At the r²SCAN+rVV10 level, CuAlTe2 (space group I-42d) shows a theoretical density of 5.31 g/cm^3, an energy above the lowest-energy combination of other phases of -32 meV/atom and an atomization energy per atom of 3.62 eV/atom. When it is measured, the density is 5.5 g/cm³ (chalcopyrite).